Simulation summary

1T'-TaTe2 (space group C2/m), Ti substituting for Ta (site 1 of 2), 1 in 9 by rev-vdW-DF2 -> substitution energy -0.96 eV
ZnTe (space group F-43m), Be substituting for Zn, 1 in 16 by r2SCAN+D3(BJ)-ATM -> substitution energy 0.28 eV
FeMn2Sr3O9 (space group P3m1), Na substituting for Sr (site 2 of 3), site fraction 1/9 by HSE (remark: doubtful: it includes the strain energy of another functional's geometry) -> substitution energy 4.87 eV
Ta4Ti3SiC4 (space group P3m1), Hf substituting for Ta (site 1 of 4), site fraction 1/16 by r2SCAN+SOC (remark: doubtful: it includes the strain energy of another functional's geometry) -> substitution energy -0.39 eV